Computed values

Formula, Case, Theory, Remark, Result
"(2×1) Si(100) with F on every dimer atom, one each", "etch step (*Ge)(*Si)(*SiF)SiF + HF(g) → (*Ge)(*Si)SiF2 + *SiHF (HF breaking the Si-Si dimer bond; Ge in place of one of the site's Si neighbours), 1.18 nm² surface cell", transition-state theory on ωB97M-V//r2SCAN+rVV10, r2SCAN+rVV10 missed its lab check on barriers, "log10 of the gas-surface reaction rate per open site in s⁻¹ at 1 Torr and 25 °C, gas phase as the initial state -18.1; log10 of the gas-surface reaction rate per open site in s⁻¹ at 1 Torr and 250 °C, gas phase as the initial state -8.9; log10 of the gas-surface reaction rate per open site in s⁻¹ at 1 Torr and 600 °C, gas phase as the initial state -4.0; log10 k (k in s⁻¹) at 25 °C, starting from the adsorbed state -14.9; log10 k (k in s⁻¹) at 250 °C, starting from the adsorbed state -3.1; log10 k (k in s⁻¹) at 600 °C, starting from the adsorbed state 3.1"
"a-SiO₂, surface OH number density = 4.1 per nm²", "etch step (*O)3Si(OH) + HCl(g) → (*O)2SiCl(OH) + *OH (HCl breaking the Si-O back bond), Si site with initial Si–O bond lengths of 1.59, 1.61, 1.64 and 1.65 Å, cell area 1.45 nm²", transition-state theory on HSE06-D3(BJ)//r2SCAN+rVV10, "r2SCAN+rVV10 missed its lab check on barriers; one patch of a glass that a learned potential made; one site of one small amorphous model; the surface is metastable, as it has a lower form", "log10 of the gas-surface reaction rate per open site in s⁻¹ at 1 Torr and 25 °C, gas phase as the initial state -12.1; log10 of the gas-surface reaction rate per open site in s⁻¹ at 1 Torr and 250 °C, gas phase as the initial state -6.0; log10 of the gas-surface reaction rate per open site in s⁻¹ at 1 Torr and 600 °C, gas phase as the initial state -2.7; log10 k (k in s⁻¹) at 25 °C, starting from the adsorbed state -9.8; log10 k (k in s⁻¹) at 250 °C, starting from the adsorbed state -0.4; log10 k (k in s⁻¹) at 600 °C, starting from the adsorbed state 4.6"
"clean Ge(001)-2×1, strained by +1.5% in its plane", "reaction SiH2Cl2(g) → SiH2Cl* + Cl* (dissociative adsorption; the two halves go to facing atoms of two dimer rows) at whichever two nearby dimer atoms give the lowest path (bare Ge and bare Ge), 2.64 nm² cell", transition-state theory on r2SCAN+rVV10, this method missed its lab check on barriers, "common logarithm of the barrier-crossing frequency per free site, in s⁻¹, from the gas at 1 Torr and 400 °C 4.4; common logarithm of the barrier-crossing frequency per free site, in s⁻¹, from the gas at 1 Torr and 500 °C 4.0"
Si₀.₅Ge₀.₅(100)(2×1) with one F per dimer atom, "etch step F2(g) → F (on a further Ge and a further Ge) + F (on its neighbour Si), with the surface's Ge-Ge parted (the first reaction of F2 near the Ge-Si back bond of (*Si)2GeF2; once the site has reacted with 1 F2), Ge site with initial d(Ge–F) = 1.72, 1.77 Å and d(Ge–Si) = 2.39, 2.40 Å, 1.22 nm² supercell", transition-state theory on HSE06-D3(BJ)//r2SCAN+rVV10, r2SCAN+rVV10 missed its lab check on barriers; another bond may react more easily; one random arrangement of the alloy; the saddle may be that of another motion, "log10 of the gas-surface reaction rate per open site in s⁻¹ at 1 Torr and 25 °C, gas phase as the initial state 2.0; log10 of the gas-surface reaction rate per open site in s⁻¹ at 1 Torr and 250 °C, gas phase as the initial state 2.5; log10 of the gas-surface reaction rate per open site in s⁻¹ at 1 Torr and 600 °C, gas phase as the initial state 2.9"